[HSE06 hybrid DFT] In₂Ga₂PAs₃ in P3m1, no. 156: theoretical Eg (direct) = 0.557 eV
[PET-OMat-S (machine-learned potential)] SrPdAu₄ in P6̄m2, no. 187: lowest zone-center optical phonon frequency (negative if imaginary) = 48.11 cm^-1